Computed values

Formula	Space group	Case	Theory	Result
Ti3Nb2C4	C2/m	(001) surface	r2SCAN meta-GGA	specific surface energy 2.49 J/m^2
double perovskite Sr2YSbO6	-	-	Boltzmann equation in r²SCAN	relative coherence contribution to the lattice thermal conductivity at room temperature (BTE, r2SCAN) 11.66 %; max-to-min anisotropy ratio of the phonon thermal conductivity at room temperature from r²SCAN BTE calculations 1.11; lattice thermal conductivity along the least conductive direction at room temperature (BTE, r2SCAN) 3.23 W/(m·K); mean fractional phonon linewidth at room temperature from r²SCAN Boltzmann transport calculations 2.48 %; r²SCAN-calculated mean κ_ph at room temperature 3.36 W/(m·K)